First-principles data

HfO4Zr (space group I41/a, no. 88), -0.8% uniaxial strain along [001] by optB88-vdW → computed direct band gap 4.415 eV
RuIr5 (space group C2/m), -3.6% uniaxial strain along [001] by LDA → density of states within about 0.2 eV of the Fermi energy 0.810 states/eV per atom, E(ε) − E(0) 39.84 meV per atom, stress along the uniaxial loading direction (positive for tension) -26.32 GPa
Mg2O6ScTa (space group Fm-3m, no. 225) by PBEsol0 → computed energy gap 3.05 eV
AlB3N3P (space group Imm2), at 4.5 GPa by rev-vdW-DF2 → a 5.690 Å, unit-cell edge length b 5.967 Å, cell parameter along the c axis 4.934 Å, crystallographic density D_x 2.625 g/cm³, avg. NN distance r_NN 1.543 Å, shortest bond length from N to its first coordination sphere 1.440 Å
SrCaO2 (space group R-3m) by LDA → computed direct band gap 3.350 eV
AsBeLi (space group P4/nmm, no. 129), +2.25% biaxial strain in the (110) plane by HSE06@PBE → computed direct band gap 1.949 eV
Cu3NiRu (space group I4mm, no. 107), -1.6% biaxial strain in the (110) plane by r²SCAN → (110) out-of-plane strain 2.025 %
MgMnO2 (space group R-3m, no. 166) by PET-OMat-S (machine-learned potential) (remark: not the ground state) → average volume per atom 10.6 Å^3/atom